Computed values

BeCd6SeTe6 (R3m) by r²SCAN0 -> calculated smallest direct gap 2.304 eV
SnGe (C2/m), at 2 GPa by HSEsol (remark: doubtful) -> calculated smallest direct gap 0.323 eV
Al2CS (P-4m2), P = 3 GPa by M11 -> calculated smallest direct gap 7.200 eV
AlInGa2N2As2 (Pm) by HSE06 hybrid DFT -> calculated smallest direct gap 0.587 eV
AgAl2AsSe2 (I-4m2) by PBE0 -> calculated smallest direct gap 2.563 eV
InAl2GaBAs5 (Cm), +1% equibiaxial strain in (001) by revPBE0 -> calculated smallest direct gap 2.099 eV
AlSBr (C2/m), lattice fixed to that of AlSCl by DD-r²SCANH -> calculated smallest direct gap 5.301 eV
AlAsGeSe (P3m1), lattice fixed to that of AlAsSiSe by rSCAN -> calculated smallest direct gap 1.837 eV
Pb2MgSSe2 (Imm2) by HSE06 hybrid DFT -> calculated smallest direct gap 1.676 eV
SrIr2P2 (P3221) by PBE0-1/3 -> calculated smallest direct gap 1.500 eV
CaPdF6 (Fm-3m) by evGW0@PBEsol -> calculated smallest direct gap 6.774 eV
rhombohedral GeTe, +2% uniaxial strain parallel to [11-20] by r2SCAN meta-GGA -> calculated smallest direct gap 0.831 eV